Calculated properties

Compound & Space group & Functional & Energy of formation [eV/atom] & experiment \\
\hline
Pd$_2$SrAs$_2$ & I4/mmm, #139 & r²SCAN & -0.84 & - \\
ZnYCl$_5$ & C2/c, #15 & r²SCAN+rVV10 & -2.12 & - \\
ZnMn11O16 & C222 & r²SCAN+U & -2.04 & - \\
PtLa & Cmcm, #63 & r²SCAN & -1.27 & formation enthalpy -199 kJ/mol (298 K, high temperature calorimetry) \\
V4AgGaC2 & P-6m2 & r²SCAN & -0.43 & - \\
K$_2$MgWO$_{10}$P$_2$ & P1, #1 & r²SCAN & -2.57 & - \\
MnRh5Al4 & P4/mmm & r²SCAN & -1.05 & - \\
Hf5Al3C & P63/mcm & r²SCAN & -0.52 & - \\
Zr$_3$BTe & Cmcm, #63 & r²SCAN & -0.81 & - \\
GaMgF$_5$ & C222$_1$, #20 & r²SCAN & -3.29 & - \\
SnLi$_4$P$_6$O$_{18}$ & P1, #1 & r²SCAN & -2.32 & - \\
orthorhombic Al2DyNi & Cmcm, No. 63 & r²SCAN & -0.69 & - \\
MnPbSr$_2$Cl$_8$ & P2/m, #10 & r²SCAN+U+rVV10 & -2.11 & - \\
Ir$_3$RhSi$_4$ & Pm, #6 & r²SCAN & -0.77 & - \\
AgYSeS & P2$_1$, #4 & r²SCAN & -1.50 & - \\
C$_{11}$H$_{12}$N$_4$O$_3$S & P$\bar{1}$, #2 & r²SCAN+rVV10 & -0.24 & - \\